DFT results

DFT (PBEsol) predicts that the band of the bend of NH bonded to Ru and Si (the lower in wavenumber of 2 such; one mode per cell) at the reacting site after the step N-H* + RuCp2 → N-Ru(C5H5)* + CpH on β-Si3N4(0001) with 6.0 NH2/nm² and 6.0 NH/nm² (cell area 1.5 nm²) (remark: not checked against measurements; the product may have lower forms; less sure, as it couples to atoms that were held) has an IR intensity per cell from the dynamic dipole normal to the surface of 0.0 km/mol. r2SCAN+rVV10 gives the band of the C-N stretch of NH bonded to C and Si (mixed with the rock of CH3 bonded to C; Si-N stretch of NH bonded to C and Si; one mode per cell) at the reacting site before the step O-H* + O-SiH2(NHtBu)* → (O)2SiH2* + tBuNH2 (earlier: SiH2(NHtBu)2 binds at O-H and loses NHtBu as tBuNH2) on amorphous InGaZnO4 surface with 6.9 OH groups per nm² (cell area 1.2 nm²) (remark: not checked against measurements; one small patch, and a learned potential made the glass) an IR intensity per cell from the dynamic dipole normal to the surface of 7.8 km/mol. DFT (PBEsol) gives the band of the symmetric Ga-C stretch of CH2 bonded to C and Ga (2 modes per cell) at the reacting site after the step O-H* + GaEt3 → O-GaEt2* + C2H6 on OH-covered monoclinic HfO2(-111) (2.3 terminal OH nm⁻², 2.3 bridging OH nm⁻²) (cell area 1.3 nm²) (remark: not checked against measurements; the product may have lower forms; less sure, as it couples to atoms that were held; rough, from few k-points) a total in-plane IR intensity per cell (both components added) of 500 km/mol. rev-vdW-DF2 gives the band of the O-H stretch of weakly hydrogen-bonded OH bonded to Si (the lower in wavenumber of 2 such; 2 modes per cell) at the reacting site after the step O-SiMe3* + AlCl3 → O-AlCl2* + SiMe3Cl (earlier: SiMe3(NMe2) binds at O-H and loses NMe2 as HNMe2) on α-cristobalite SiO2(101) surface with 4.9 single silanol groups per nm² (cell area 1.6 nm²) (remark: not checked against measurements; the product may have lower forms) an IR intensity per cell from the dynamic dipole normal to the surface of 160 km/mol. DFT (PBEsol) predicts that the band of the skeletal bend at C bonded to three C and Pt (the higher in wavenumber of 2 such; 2 modes per cell) at the reacting site after the step Pt(MeCp)Me3 → C9H15Pt* + H* (Pt(MeCp)Me3 dissociates at a C-H bond of the ring's methyl) on Ir(111) with fcc-site O at one-quarter-monolayer coverage in a (2×2) arrangement (cell area 1.0 nm²) (remark: not checked against measurements; the product may have lower forms) has an IR intensity per cell from the dynamic dipole normal to the surface of 4.5 km/mol. DFT (PBEsol) predicts that the band of the antisymmetric deformation of SiH3 bonded to C (mixed with the umbrella of SiH3 bonded to C; 2 modes per cell) at the reacting site after the step SiH4(g) → SiH3* + H* (at the two atoms of one dimer (bare Si and bare C)) on clean Si(001)-(2×1) surface (cell area 2.4 nm²) (remark: not checked against measurements; another conformer than in r2SCAN+rVV10; the product may have lower forms; rough, from few k-points) has a total in-plane IR intensity per cell (both components added) of 130 km/mol. r2SCAN+rVV10 gives the band of the bend of SiH bonded to three Si (2 modes per cell) at the reacting site before the step Cl* + H* → HCl(g) (at the two atoms of one dimer (Si-Cl and Si-H)) on otherwise clean Si0.75Ge0.25(001)-2×1 (cell area 2.4 nm²) (remark: not checked against measurements) an IR intensity per cell from the dynamic dipole normal to the surface of 0.7 km/mol. r2SCAN+rVV10 predicts that the band of the antisymmetric C-H stretch of CH3 bonded to three Mo (one mode per cell) at the reacting site after the step Pt(MeCp)Me3 → Pt(MeCp)Me2* + Me* on bare Mo(110) (1.1 nm² cell) (remark: not checked against measurements; other bonds also changed, which the equation doesn't show; the product may have lower forms) has an IR intensity per cell from the dynamic dipole normal to the surface of 0.0 km/mol. rev-vdW-DF2 predicts that the band of the Mo-Cl stretch of Cl bonded to Mo (one mode per cell) at the reacting site before the step MoO2Cl* → MoO2* + Cl* (earlier: MoO2Cl2 dissociates at its bond to Cl) on clean W(110) surface (cell area 1.1 nm²) (remark: not checked against measurements; other bonds also changed, which the equation doesn't show) has an IR intensity per cell from the dynamic dipole normal to the surface of 30 km/mol. DFT (PBEsol) predicts that the band of the bend of NH bonded to Al and Hf (mixed with the Al-N stretch of NH2 bonded to Al; the higher in wavenumber of 2 such; one mode per cell) at the reacting site after the step N-H* + N-Hf(NH2)3* → (N)2Hf(NH2)2* + NH3 (earlier: HfCl4 binds at N-H and loses Cl as HCl, then NH3 replaces the grafted group's Cl with NH2, releasing HCl (three times)) on AlN(10-10) with all Al on-top sites singly occupied by NH2 and all N on-top sites by H (cell area 0.9 nm²) (remark: not checked against measurements; the product may have lower forms) has an IR intensity per cell from the dynamic dipole normal to the surface of 9.3 km/mol. r2SCAN+rVV10 predicts that the band of the bend of CH bonded to two C and Co (mixed with the skeletal bend at CH bonded to two C and Co; the 6th highest in wavenumber of 6 such; 5 modes per cell) at the reacting site after the step CoCp(CO)2 → Co(C5H5)(CO)* + CO* on bare Rh(111) (1.0 nm² cell) (remark: not checked against measurements; the product may have lower forms) has an IR intensity per cell from the dynamic dipole normal to the surface of 32 km/mol.